Calculated properties

* MoTa$_3$ in P4/mmm, -0.75% (001) biaxial strain: PBEsol calculated E$_{gap}$ 0.00 eV
* La4CuAlO8 in C2/m: PBEsol calculated minimum direct band gap 0.236 eV
* Ti2CaBaO6 in P4/mmm, sheared by +4.5% between the [110] and [001] axes: rev-vdW-DF2 electron band mass 0.54 m0
* B$_3$Ba$_3$CaF$_3$Mg$_2$O$_9$ in R3: PBE (remark: doubtful) reciprocal of the direction-averaged inverse hole effective mass 4.665 m0
* ordered NiGe$_{0.5}$Si$_{0.5}$ in Pmc2$_1$, -2.4% (001) biaxial strain: PBEsol longest Ni–neighbour distance in the first coordination sphere 2.776 Å, out-of-plane strain ε$_⊥$ for the (001) orientation 3.054 %
* AuCo$_3$ in Pm-3m, under uniaxial strain of +4.5% in the [111] direction: r2SCAN calculated E$_{gap}$ 0.00 eV
* PdSe (palladium(II) selenide) in Fm-3m: optB86b-vdW (remark: doubtful: it includes the strain energy of another functional's geometry) ΔE$_f$ -0.21 eV/atom
* δ1-molybdenum mononitride: PBE near-Fermi-level density of states (DOS, window half-width ≈ 0.2 eV) 0.559 states/eV per atom, avg. Fermi velocity v$_F$ 6.131 10⁵ m/s